First-principles data

| formula | symmetry | method | atomic volume [A^3/atom] |
|---|---|---|---|
| trigonal ScTaC | P-3m1 | r2SCAN+rVV10 | 15 |